HfN2Zr (P-6m2, #187)
functional: PBE
volume: 12 Å3/atom

Ba2O6SnTa (P4/mmm, #123), (1,1) superlattice
functional: MACE-MPA-0 (machine-learned potential)
volume: 15 Å3/atom

BaO6SrTi2 (P4/mmm, #123), (1,1) superlattice
functional: PBEsol
volume: 12 Å3/atom

Fe2Ru (Fmmm, #69)
functional: PBE
volume: 13 Å3/atom

AsBaPPt2Sr (P-3m1, #164), (2,2) superlattice
functional: PET-OMat-S (machine-learned potential)
volume: 24 Å3/atom

NbO8TaV2 (P-4m2, #115), (1,1) superlattice
functional: PBEsol
volume: 12 Å3/atom

B2FeNi (Amm2, #38)
functional: PBE
remark: doubtful
volume: 8 Å3/atom

Co2NiCu (P2/m)
functional: EAM (force field)
volume: 11 Å3/atom

MgSe2Zn (Pmc2_1, #26), (1,1) superlattice
functional: PBEsol
volume: 24 Å3/atom

Au2CuIn3PdSn (Pmm2, #25), (1,1) superlattice
functional: PBE
volume: 20 Å3/atom

PbPt3SSnTe (R3m, #160), (2,2) superlattice
functional: MACE-MPA-0 (machine-learned potential)
remark: doubtful: it relaxed to a cell whose proportions differ from the given one's by over 8%
volume: 22 Å3/atom

AuCu2PdSn4 (P2/m, #10), (1,1) superlattice
functional: PBE
volume: 21 Å3/atom